Crystal & Space group & Method & Shear modulus G [GPa] & Young's modulus [GPa] \\
\hline
MgHf3C2N2 & R-3m & r2SCAN meta-GGA & 161 & 388 \\